First-principles data

InGaZnO4 (P2/m), technetium substitutional on gallium, Ga and Zn ordered in rows, charge +2, spin 1, about Cs symmetry, nucleus: O with 1 Tc at 1.78 Å and 2 Zn at 2.09 Å, 1.78 Å from the atom with the most spin; HSE06; a_iso(¹⁷O): -4.18 MHz; ¹⁷O dipolar hyperfine coupling T (A∥ = a_iso + 2T): -11.8 MHz; ¹⁷O nuclear quadrupole coupling e²Qq/h: 5.75 MHz; EFG asymmetry parameter η: 0.46; integrated spin magnetization in the atom's Voronoi volume: 0.109 electrons; l = 0 projected spin population in the atom's PAW sphere: 0.001 electrons